Calculated properties

According to r2SCAN+rVV10, the LiHg2InTe4 (105) surface [I-42m] (remark: perhaps lowered by a distortion) has a surface formation energy of 0.4 J/m².
According to DFT (r2SCAN), the Hf2Ti5Al13 (100) surface [P4/mmm] has a surface formation energy of 1.8 J/m².
At the DFT (r2SCAN) level, the Co5Ge (01-12) surface [P-3m1] shows a surface formation energy of 1.9 J/m².
According to r2SCAN+rVV10, the Pb2Sn7Te10 (001) surface [P4/mmm] (remark: perhaps lowered by a distortion) has a surface formation energy of 0.3 J/m².
According to DFT (r2SCAN), the Pt3Pb3Bi4 (102) surface [P4/m] (remark: perhaps lowered by a distortion) has a surface formation energy of 0.5 J/m².
At the r2SCAN+rVV10 level, the Na3NbSe4 (131) surface [Fdd2] (remark: perhaps lowered by a distortion) shows a surface formation energy of 0.3 J/m².
According to r2SCAN+rVV10, the CsAgTe (100) surface [Cmcm] has a surface formation energy of 0.2 J/m².
According to DFT (r2SCAN), the (110) surface of WRu2Ir [Cmcm] has a surface formation energy of 2.9 J/m².